Computed values

With r²SCAN + Boltzmann transport, we obtain for Nb3B4 (Immm) (remark: this method missed its lab check) an electron mean free path λ along a at 295 K, from the ρλ product and the phonon-limited resistivity of 11.2 nm, a phonon-limited electron mean free path at 295 K along the b axis, calculated as ρλ divided by the phonon-limited resistivity of 10.5 nm, an electron mean free path in the c direction at 295 K, as the ρλ product over the electron-phonon resistivity of 11.1 nm, a current-weighted electron mean free path along the a axis at 295 K of 11.9 nm, a current-weighted electron MFP along b at 295 K of 11.4 nm and a λ_e along c (current-weighted, T = 295 K) of 11.8 nm.
Calculations on molybdenum cobalt boride (MoCo2B4) (Immm, no. 71) with r²SCAN with spin–orbit coupling + Boltzmann transport (remark: the same calculation in r2SCAN missed its lab check) yield an electron mean free path λ along a at 295 K, from the ρλ product and the phonon-limited resistivity of 12.8 nm, a phonon-limited electron mean free path at 295 K along the b axis, calculated as ρλ divided by the phonon-limited resistivity of 12.7 nm, an electron mean free path in the c direction at 295 K, as the ρλ product over the electron-phonon resistivity of 14.9 nm, a current-weighted electron mean free path along the a axis at 295 K of 14.7 nm, a current-weighted electron MFP along b at 295 K of 14.1 nm and a λ_e along c (current-weighted, T = 295 K) of 16.0 nm.
With r²SCAN + Boltzmann transport, we obtain for the Ca-Ni-In compound CaNiIn4 (Cmcm, no. 63) (remark: this method missed its lab check) an electron mean free path λ along a at 295 K, from the ρλ product and the phonon-limited resistivity of 12.9 nm, a phonon-limited electron mean free path at 295 K along the b axis, calculated as ρλ divided by the phonon-limited resistivity of 10.4 nm, an electron mean free path in the c direction at 295 K, as the ρλ product over the electron-phonon resistivity of 11.0 nm, a current-weighted electron mean free path along the a axis at 295 K of 13.6 nm, a current-weighted electron MFP along b at 295 K of 11.2 nm and a λ_e along c (current-weighted, T = 295 K) of 12.1 nm.
Calculations on monoclinic CoGe (C2/m, no. 12) with PBEsol + Boltzmann transport (remark: the same calculation in r2SCAN missed its lab check) yield a λ_xx at 295 K from ρλ divided by the phonon-limited resistivity, along a of 5.70 nm, a mean free path λ = ρλ/ρ_ph at 295 K, yy component along b of 9.12 nm, an electron MFP λ_zz (295 K, ρλ/ρ_phonon) of 4.61 nm, a current-weighted electron mean free path at 295 K, xx, along a of 7.23 nm, a λ_yy, current-weighted, at 295 K, along b of 10.3 nm and a current-weighted electronic mean free path (zz) at T = 295 K of 5.77 nm.